First-principles data

PET-MAD-S 1.6 (machine-learned potential) gives orthorhombic trichromium dicarbide (space group Cmcm) (+3% (001) biaxial strain, out-of-plane dimension fixed) a strain energy E_s of 30.96 meV/atom and an avg. in-plane stress (+ = tension) of 17.62 GPa.

PET-OMAD-S (machine-learned potential) predicts that hexagonal Mg2Ag3Cd3 (space group P-6m2) (+0.8% uniaxial strain parallel to [1-100]) has a strain energy E_s of 0.296 meV/atom and a uniaxial stress (+ tensile, − compressive) of 0.634 GPa.

MACE-MPA-0+D3(BJ) (machine-learned potential) gives Te2Se (space group P63mc) (+1.5% uniaxial strain along [0001]) (remark: doubtful: it relaxed to a cell whose proportions differ from the given one's by over 8%) a strain energy E_s of 0.370 meV/atom and a uniaxial stress (+ tensile, − compressive) of 0.300 GPa.

PBEsol predicts that trigonal ordered Cd0.5Hg0.5S0.5Te0.5 (space group P3m1) (+1.5% (11-20) biaxial strain) has a strain energy E_s of 2.587 meV/atom and an avg. in-plane stress (+ = tension) of 1.029 GPa.